ordered SnS0.5Te0.5 (space group R-3m, no. 166)
functional: SCAN+rVV10
energy relative to the Amm2 structure: -18.45 meV/atom

CuCrNb4B4 (space group P4/m, no. 83)
functional: GGA-PBEsol
density: 7.844 g/cm³
mean distance to the nearest neighbour: 2.139 Å
lattice constant a: 5.861 Å
lattice constant c: 3.268 Å
mean distance from the Cu site to its 12 nearest neighbours: 2.610 Å

PbCd2Se2Te (space group P3m1, no. 156)
functional: r2SCAN meta-GGA
density: 5.868 g/cm³
mean distance to the nearest neighbour: 2.766 Å
lattice constant a: 4.399 Å
lattice constant c: 12.12 Å
mean distance from the Pb site to its 4 nearest neighbours: 3.091 Å

SnCrS2 (space group R-3m, no. 166), spins parallel
functional: HSE06 hybrid DFT
density of states within about 0.4 eV of the Fermi level: 0.188 states/eV per atom
spin polarisation near the Fermi level: 32.05 %
largest spin moment on one atom: 2.736 μB

Zn2Au2LaIn (space group C2/m, no. 12)
functional: r2SCAN meta-GGA
bulk modulus: 86 GPa

VSb3S8 (space group R-3m, no. 166), on the lattice of VSb3Se8
functional: PBEsol+SOC
magnetic moment: 0.1 μB/atom

SrLaAgSe3 (space group C2/m), +1.5% biaxial strain in the (010) plane
functional: HSE06 hybrid DFT
calculated band gap: 1.7 eV

PdBi2F12 (space group P-1)
functional: vdW-DF-cx
remark: doubtful: it includes the strain energy of another functional's geometry
formation energy: -1.9 eV/atom

SrRuCuZn (space group R3m)
functional: r2SCAN meta-GGA
density of states within about 0.2 eV of the Fermi level: 0.491 states/eV per atom
shear modulus (Hill average): 28.51 GPa
Young's modulus (Hill average): 75.22 GPa
elastic constant C11: 168.9 GPa
elastic constant C12: 77.31 GPa
elastic constant C13: 16.60 GPa

GaAlPd2Mg6 (space group Pmm2, no. 25), +0.5% uniaxial strain along [010]
functional: GGA-PBEsol
remark: doubtful
energy relative to the unstrained cell: 0.076 meV/atom

Ag3V (space group P63/mmc, no. 194)
functional: MN15-L
magnetic moment: 0.0 μB/atom

CuYSTe (space group P21/c, no. 14)
functional: HSE06 hybrid DFT
electron effective mass: 0.49 m_e

C2H6Zn (space group P21/c), at 6 GPa
functional: r2SCAN+D3(BJ)
remark: without LO-TO splitting
highest zone-center phonon: 3178 cm-1

RhAgRb2Cl6 (space group Fm-3m, no. 225)
functional: r2SCAN meta-GGA
calculated smallest direct gap: 1.018 eV

HgCu2Au (space group I-4m2, no. 119)
functional: GGA-PBEsol
lowest optical phonon at the zone centre (negative if imaginary): 83.54 cm⁻¹

SnCu2GeO6 (space group Pmm2, no. 25), -0.5% biaxial strain in the (001) plane
functional: OFR2
density of states within about 0.2 eV of the Fermi level: 0.463 states/eV per atom

Hg3CoTi4 (space group P4/mmm, no. 123), on the lattice of Ti4CoZn3
functional: GGA-PBEsol
density of states within about 0.2 eV of the Fermi level: 1.199 states/eV per atom
elastic constant C11: 279.2 GPa
elastic constant C12: 237.4 GPa
elastic constant C13: 260.6 GPa
elastic constant C33: 279.3 GPa
elastic constant C44: -116.8 GPa

Al2Cu3AgNi2 (space group R3m, no. 160)
functional: EAM (force field)
remark: without LO-TO splitting
highest zone-center phonon: 278 cm-1

θ-alumina (space group C2/m, no. 12), +1.2% uniaxial strain along [100]
functional: rigid-ion Morse (force field)
energy relative to the unstrained cell: 0.580 meV/atom
uniaxial stress, positive in tension: 1.719 GPa

MnNaSi2O6 pyroxene, no spin
functional: r2SCAN meta-GGA
energy relative to the ferromagnetic start: 2493 meV per Mn atom

Hg5MgSeTe5 (space group P3m1, no. 156), -1.5% uniaxial strain along [1-100]
functional: r2SCAN meta-GGA
energy relative to the unstrained cell: 0.793 meV/atom
uniaxial stress, positive in tension: -0.533 GPa

Co6NiPd (space group Pm)
functional: HSE06 hybrid DFT
remark: doubtful: the cells may be in different spin or electronic states, so their differences needn't come from the stated change
density of states within about 0.4 eV of the Fermi level: 0.340 states/eV per atom
spin polarisation near the Fermi level: -32.60 %
largest spin moment on one atom: 2.083 μB

ZnAg2SiS2Te2 (space group C2, no. 5)
functional: r2SCAN meta-GGA
onset of strong absorption (10 per μm): 2.426 eV
reflectance at 589 nm: 27.74 %
refractive index at 589 nm: 3.197
extinction coefficient at 589 nm: 0.286
refractive index at 193 nm: 2.035
extinction coefficient at 193 nm: 1.926

Fe8V (space group I4/mmm, no. 139), +1.5% biaxial strain in the (001) plane
functional: MACE-MPA-0 (machine-learned potential)
volume: 12 Å³/atom